AlMgCsF₆ [Imma, No. 74] was studied in r²SCAN, where its ΔE(VB1–VB2) equals 0.00 eV.

Within r²SCAN, K2Li14Pb3O14 [Immm] is found to have a ΔE(VB1–VB2) of 0.00 eV.

Within r²SCAN, Li5AlO4 [Pmmn] is found to have a ΔE(VB1–VB2) of 0.00 eV.

C₃₄H₃₂N₂S₂ [P1̄, No. 2] was studied in r2SCAN+rVV10, where its ΔE(VB1–VB2) equals 0.41 eV.

Within r2SCAN+rVV10, Al(OH)₂At·2H₂O [C2/c, No. 15] is found to have a ΔE(VB1–VB2) of 0.00 eV.

Cd₅Se₄S [P3m1, No. 156] was studied in r2SCAN+rVV10, where its ΔE(VB1–VB2) equals 0.00 eV.

SrPdF6 [R-3] was studied in r²SCAN, where its ΔE(VB1–VB2) equals 0.03 eV.

V₂KSbO₈ [C2/m, No. 12] was studied in r²SCAN, where its ΔE(VB1–VB2) equals 0.27 eV.